Calculated properties

Formula	Space group	Case	Functional	Remark	Highest-frequency Γ mode without LO–TO splitting [cm⁻¹]
rhombohedral LaAlO3	R-3c	+0.8% biaxial strain in the (10-10) plane	r²SCAN	without LO-TO splitting	759
Ga2Al3P2Sb3	R3m	at 3 GPa	r²SCAN	without LO-TO splitting	398
Sr2CdBi2	Cmc21	cell parameters taken from Sr2CdSb2	PET-MAD-S 1.6 (machine-learned potential)	without LO-TO splitting	162
HfAuCuZn	F-43m	-	PET-OMat-S (machine-learned potential)	without LO-TO splitting	148